We ran r²SCAN on the phosphorus–vacancy complex (P_Se–V_W) in 2H-tungsten diselenide (P6_3/mmc, #194) (2H polytype, at the measured lattice, charge -1, Cs symmetry, local vibrational mode: the highest of 2) (remark: the ground state's spin is unsure) and found that its harmonic frequency is 401 cm^-1.
When a loss peak (mostly the O-H stretch of hydrogen-bonded OH bonded to Hf and Si) in the infrared difference spectrum (after less before, reacting groups only, field normal to the surface, 20 cm-1 line width) of the step O-H* + O-HfI3* → (O)2HfI2* + HI (earlier: HfI4 binds at O-H and loses I as HI) on amorphous SiO2 with 4.1 OH/nm² (simulation cell of 1.5 nm²) is calculated with r2SCAN+rVV10 (remark: such values missed their lab check in r2SCAN+rVV10; one small patch, and a learned potential made the glass; the product may have lower forms), the harmonic vibrational frequency is 3431 cm^-1.
We ran rev-vdW-DF2 on the band of the rock of CH3 bonded to N (mixed with the antisymmetric N-C stretch of CH3 bonded to N; the 3rd highest in wavenumber of 3 such; 6 modes per cell) at the reacting site after the step N-H* + Hf(NMe2)4 → N-Hf(NMe2)3* + HNMe2 on β-Si3N4(10-10) covered with NH2 (4.5 nm⁻²) and NH (4.5 nm⁻²) (simulation cell of 1.3 nm²) (remark: such values missed their lab check in r2SCAN+rVV10; the product may have lower forms) and found that its intensity-weighted band centre (harmonic) is 1046 cm^-1.
When the yttrium–hydrogen complex (Y_La–H_i) in hexagonal lanthanum oxide (charge +1, C1 symmetry, local vibrational mode: the highest of 3, mainly a stretch of O-H) is calculated with PBEsol at r2SCAN's lattice (remark: rough, as the stretch pulls hard on its neighbours), the harmonic frequency is 3129 cm^-1.
We ran rev-vdW-DF2 on the band of the C-C stretch of CH bonded to two C and Ru (mixed with the bend of CH bonded to two C and Ru; C-C stretch of CH2 bonded to two C; the 3rd highest in wavenumber of 4 such; one mode per cell) at the reacting site after the step Ru(EtCp)2 → C14H17Ru* + H* (Ru(EtCp)2 dissociates at a C-H bond of an ethyl's CH3) on Ir(111), with a quarter layer of O in fcc hollows (2×2) (1.0 nm² cell) (remark: such values missed their lab check in r2SCAN+rVV10; the product may have lower forms) and found that its harmonic vibrational frequency is 1205 cm^-1.
We ran HSE06 at r2SCAN's lattice on the aluminum–nitrogen complex (Al_Ga–N_i) in wurtzite gallium nitride (charge +1, Cs symmetry, local vibrational mode: the highest of 6, mainly a stretch of N-N) and found that its harmonic frequency is 1578 cm^-1.
We ran PBEsol at r2SCAN's lattice on Y on Al's site next to interstitial N in wurtzite AlN (P63mc) (charge 0, Cs symmetry, local vibrational mode: the only one, mainly a stretch of N-N) and found that its harmonic frequency is 1319 cm^-1.
When the band of the skeletal bend at CH bonded to two C and two Ru (mixed with the skeletal bend at CH bonded to two C and Ru; Ru-C stretch of CH bonded to two C and Ru; one mode per cell) at the reacting site after the step RuCp2 → Ru(C5H5)* + C5H5* on adsorbate-free Ru(0001) (simulation cell of 1.0 nm²) is calculated with rev-vdW-DF2 (remark: such values missed their lab check in r2SCAN+rVV10; the product may have lower forms), the harmonic vibrational frequency is 585 cm^-1.
We ran RPBE at r2SCAN's lattice on the carbon–tellurium complex (C_As–Te_As) in CuAu-I ordered In0.5Ga0.5As (In and Ga in alternate (001) planes (the real alloy is mostly random), charge 0, Cs symmetry, local vibrational mode: the 2nd highest of 3, mainly a stretch of Ga-C) and found that its harmonic wavenumber for a supercell of 64 lattice sites with single-k-point sampling is 545 cm^-1.
When the band of the antisymmetric deformation of CH3 bonded to N (the lower in wavenumber of 2 such; 2 modes per cell) at the reacting site before the step NMe2* → NMe* + CH3* (earlier: NMe2 is adsorbed alone) on bare Mo(110) (1.1 nm² cell) is calculated with r2SCAN+rVV10 (remark: such values missed their lab check in r2SCAN+rVV10), the intensity-weighted band centre (harmonic) is 1382 cm^-1 and the harmonic vibrational frequency upon H-to-D isotopic substitution is 990 cm^-1.
We ran GGA-PBEsol on the band of the bend of OH bonded to two Al (mixed with the Mo-F stretch of F bonded to Mo; the 4th highest in wavenumber of 4 such; one mode per cell) at the reacting site before the step O-H* + O-MoF5* → (O)2MoF4* + HF (earlier: MoF6 binds at O-H and loses F as HF) on (0001)-oriented α-Al2O3 with a hydroxylated surface (15.3 bridging OH sites/nm²) (simulation cell of 1.4 nm²) (remark: such values missed their lab check in r2SCAN+rVV10; less sure, as it couples to atoms that were held) and found that its harmonic vibrational frequency is 712 cm^-1.
When the aluminum–vacancy complex (Al_Zn–V_Zn) in cubic zinc sulfide (charge -1, Cs symmetry, local vibrational mode: the 5th highest of 5 found about its light atoms, mostly of atoms other than the defect's Al, in a phonon gap) is calculated with r²SCAN (remark: its lab check passed, but had no case like this; the defect has a further local mode, which wasn't calculated), the harmonic frequency is 252 cm^-1.
When the carbon–hydrogen complex (C_Si–H_i) in 3C-silicon carbide (3C polytype, charge 0, C3v symmetry, local vibrational mode: the 5th highest of 5, mostly of atoms other than the defect's H and C, in a phonon gap) is calculated with r²SCAN (remark: its lab check passed, but had no case like this), the harmonic frequency is 673 cm^-1, the ω_harm (defect H → D) is 660 cm^-1 and the harmonic vibrational wavenumber after ¹²C → ¹³C isotopic substitution of the defect's C is 672 cm^-1.
We ran GGA-PBEsol on the band of the antisymmetric Si-Cl stretch of Cl bonded to Si (mixed with the bend of GeH bonded to three Ge; 2 modes per cell) at the reacting site after the step SiH2Cl2(g) → SiHCl2* + H* (at the two atoms of one dimer (bare Ge and bare Ge)) on clean Ge(001)-(2×1) surface (simulation cell of 2.6 nm²) (remark: the product may have lower forms) and found that its intensity-weighted band centre (harmonic) is 540 cm^-1.
When the band of the rock of CH3 bonded to Si (the higher in wavenumber of 2 such; 3 modes per cell) at the reacting site after the step O-H* + SiMe3(NMe2) → O-SiMe3* + HNMe2 on hydroxylated monoclinic ZrO2(-111), with 4.5 bridging OH per nm² (1.3 nm² cell) is calculated with r2SCAN+rVV10 (remark: such values missed their lab check in r2SCAN+rVV10; the product may have lower forms), the intensity-weighted band centre (harmonic) is 855 cm^-1 and the harmonic vibrational frequency upon H-to-D isotopic substitution is 736 cm^-1.
When the band of the Ga-O stretch of OH bonded to Ga and W (mixed with the antisymmetric W-F stretch of F bonded to W; Ga-F stretch of F bonded to Ga and W; one mode per cell) at the reacting site before the step O-H* + O-WF5* → (O)2WF4* + HF (earlier: WF6 binds at O-H and loses F as HF) on amorphous InGaZnO4 with 6.9 OH/nm² (simulation cell of 1.2 nm²) is calculated with GGA-PBEsol (remark: such values missed their lab check in r2SCAN+rVV10; one small patch, and a learned potential made the glass), the harmonic vibrational frequency is 566 cm^-1.
We ran RPBE at r2SCAN's lattice on the boron–lanthanum complex (B_Si–La_Hf) in hafnon (hafnium silicate) (charge 0, Cs symmetry, local vibrational mode: the 3rd highest of 3, in a phonon gap) (remark: its lab check passed, but had no case like this) and found that its harmonic frequency is 707 cm^-1.
When the band of the Mo-O stretch of O bonded to Mo (one mode per cell) at the reacting site after the step O-H* + O-MoO2Cl* → (O)2MoO2* + HCl (earlier: MoO2Cl2 binds at O-H and loses Cl as HCl) on Si(100)-(2×1), with one OH and one H on each dimer, and every OH on the same side of the row (1.2 nm² cell) is calculated with rev-vdW-DF2 (remark: the product may have lower forms), the harmonic vibrational frequency is 984 cm^-1.
We ran GGA-PBEsol on the band of the C-H stretch of CH bonded to two C and two W (mixed with the C-H stretch of CH bonded to two C and W; 2 modes per cell) at the reacting site after the step RuCp2 → Ru(C5H5)* + C5H5* on adsorbate-free W(110) (simulation cell of 1.1 nm²) (remark: such values missed their lab check in r2SCAN+rVV10; the product may have lower forms) and found that its intensity-weighted band centre (harmonic) is 3072 cm^-1.
When the arsenic–carbon complex (As_C–C_i) in diamond (carbon) (charge +2, C1 but nearly Cs symmetry, local vibrational mode: the highest of 3 found about its light atoms, mainly a stretch of C-C) is calculated with RPBE at r2SCAN's lattice, the harmonic frequency is 1835 cm^-1.
We ran RPBE at r2SCAN's lattice on the carbon–vacancy complex (C_N–V_N) in BN (boron nitride) (F-43m, #216) (charge +1, Cs symmetry, local vibrational mode: the only one, mainly a stretch of B-C) (remark: may lie within the host's longitudinal optical band) and found that its harmonic frequency is 1343 cm^-1.
We ran r2SCAN+rVV10 on a gain peak (mostly the O-H stretch of hydrogen-bonded OH bonded to two Hf; the higher in wavenumber of 2 such) in the infrared difference spectrum (after less before, reacting groups only, field normal to the surface, 20 cm-1 line width) of the step O-H* + Si(nPr)Cl3 → O-Si(nPr)Cl2* + HCl on hydroxyl-terminated monoclinic HfO2(-111) with 2.3 terminal and 2.3 bridged OH per nm² (simulation cell of 1.3 nm²) (remark: such values missed their lab check in r2SCAN+rVV10; the product may have lower forms) and found that its harmonic vibrational frequency is 3402 cm^-1.
We ran GGA-PBEsol on the band of the rock of CH3 bonded to In (the 3rd highest in wavenumber of 3 such; 2 modes per cell) at the reacting site after the step InMe3 → InMe2* + Me* on adsorbate-free Rh(111) (simulation cell of 1.0 nm²) (remark: such values missed their lab check in r2SCAN+rVV10; the product may have lower forms) and found that its intensity-weighted band centre (harmonic) is 610 cm^-1.
We ran r2SCAN+rVV10 on the band of the bend of GeH bonded to Ge and two Si (2 modes per cell) at the reacting site after the step O-H* + Hf(NMe2)4 → O-Hf(NMe2)3* + HNMe2 on Si0.5Ge0.5(100) dimer row with OH on Si and H on Ge in every dimer, alternating side to side (simulation cell of 1.2 nm²) (remark: one random arrangement of the alloy; the product may have lower forms) and found that its intensity-weighted band centre (harmonic) is 568 cm^-1 and its harmonic vibrational frequency upon H-to-D isotopic substitution is 406 cm^-1.